Computed values

| Crystal | Space group | Theory | Bulk modulus B [GPa] |
|---|---|---|---|
| Re8OsPt | P-3m1 | DFT-r2SCAN | 376 |
| AuSbSe | #29 | r²SCAN+D4 | 35 |
| Pd₂Se₂S | #59 | r²SCAN+rVV10 | 37 |
| Lu₂Sc₄SiS₅ | #12 | DFT-r2SCAN | 96 |
| Sc₂ReAl | #225 | DFT-r2SCAN | 123 |
| Al10As4S9 | R3 | r²SCAN+rVV10 | 47 |
| CdZn₂Se₂Br₂ | #115 | DFT-r2SCAN | 17 |
| Ir₅Al₃ | #123 | DFT-r2SCAN | 268 |